Formula & Case & Functional & Remark & Result \\
\hline
palladium in place of an tungsten atom in amorphous W2N & averaged over the different sites & r2SCAN & not checked against measurements; a learned potential made the glass; sites were chosen for an easy hop of the host's atom & binding energy to a neighboring W vacancy (positive = attractive) 0.01 eV \\
tantalum in place of an tungsten atom in amorphous W2N & averaged over the different sites & r2SCAN & not checked against measurements; a learned potential made the glass; sites were chosen for an easy hop of the host's atom & binding energy to a neighboring W vacancy (positive = attractive) 0.08 eV; activation energy of the vacancy hop relative to that of W itself (difference in barriers minus vacancy binding) -0.68 eV \\
tantalum in place of an tungsten atom in amorphous WN & averaged over the different sites & PBEsol on r²SCAN geometries & not checked against measurements; a learned potential made the glass; some hops differ from the host atom's; sites were chosen for an easy hop of the host's atom & binding energy to a neighboring W vacancy (positive = attractive) -0.04 eV; activation energy of the vacancy hop relative to that of W itself (difference in barriers minus vacancy binding) -0.16 eV \\
molybdenum in place of an tungsten atom in amorphous W39Si23N38 & averaged over the different sites & r2SCAN & not checked against measurements; a learned potential made the glass; sites were chosen for an easy hop of the host's atom & binding energy to a neighboring W vacancy (positive = attractive) -0.05 eV; Em (hop into adjacent W vacancy) 1.30 eV; activation energy of the vacancy hop relative to that of W itself (difference in barriers minus vacancy binding) -0.11 eV \\
iridium in place of an tungsten atom in amorphous W50Si20N30 & averaged over the different sites & r2SCAN & not checked against measurements; a learned potential made the glass; the glass settled further at some sites; sites were chosen for an easy hop of the host's atom & binding energy to a neighboring W vacancy (positive = attractive) 0.35 eV \\
lanthanum in place of an tungsten atom in amorphous WN & averaged over the different sites & PBEsol on r²SCAN geometries & not checked against measurements; a learned potential made the glass; only 2 sites gave a value; sites were chosen for an easy hop of the host's atom & binding energy to a neighboring W vacancy (positive = attractive) 0.40 eV \\
rhodium in place of an tungsten atom in amorphous Ni55W45 & averaged over the different sites & RPBE on r²SCAN geometries & not checked against measurements; a learned potential made the glass; only 1 site gave a value; sites were chosen for an easy hop of the host's atom & binding energy to a neighboring W vacancy (positive = attractive) 0.11 eV; Em (hop into adjacent W vacancy) 0.55 eV \\
silicon in place of an tungsten atom in amorphous WN & averaged over the different sites & r2SCAN & not checked against measurements; a learned potential made the glass; some hops don't start from their lowest state; some hops differ from the host atom's; sites were chosen for an easy hop of the host's atom & binding energy to a neighboring W vacancy (positive = attractive) 0.18 eV; activation energy of the vacancy hop relative to that of W itself (difference in barriers minus vacancy binding) -1.17 eV \\
vanadium in place of an tungsten atom in amorphous WN & averaged over the different sites & r2SCAN & not checked against measurements; a learned potential made the glass; sites were chosen for an easy hop of the host's atom & binding energy to a neighboring W vacancy (positive = attractive) -0.17 eV; Em (hop into adjacent W vacancy) 0.61 eV; activation energy of the vacancy hop relative to that of W itself (difference in barriers minus vacancy binding) -0.44 eV \\
germanium in place of an tungsten atom in amorphous WN & averaged over the different sites & PBEsol on r²SCAN geometries & not checked against measurements; a learned potential made the glass; some hops don't start from their lowest state; only 2 sites gave a value; sites were chosen for an easy hop of the host's atom & binding energy to a neighboring W vacancy (positive = attractive) -0.28 eV; Em (hop into adjacent W vacancy) 0.36 eV \\
aluminum in place of an tungsten atom in amorphous W4N & averaged over the different sites & PBEsol on r²SCAN geometries & not checked against measurements; a learned potential made the glass; sites were chosen for an easy hop of the host's atom & binding energy to a neighboring W vacancy (positive = attractive) 0.19 eV; Em (hop into adjacent W vacancy) 0.32 eV; activation energy of the vacancy hop relative to that of W itself (difference in barriers minus vacancy binding) -0.60 eV \\
Cu on W's site in amorphous W39Si23N38 & mean over sites & RPBE on r²SCAN geometries & not checked against measurements; a learned potential made the glass; some hops differ from the host atom's; sites were chosen for an easy hop of the host's atom & binding energy to a neighboring W vacancy (positive = attractive) 0.23 eV; activation energy of the vacancy hop relative to that of W itself (difference in barriers minus vacancy binding) -0.79 eV \\